F at the Σ5 (210)[001] symmetric tilt grain boundary in fcc Ir, solute coverage 1.21 atoms/nm² by RPBE (remark: the same calculation in r2SCAN missed its lab check) => impurity segregation energy at its preferred segregation site, relative to its preferred site in bulk iridium (negative if bound) -1.34 eV